DFT results

AlAuCu (space group I4mm, no. 107); r²SCAN; atomic volume 14.4 Å³ per atom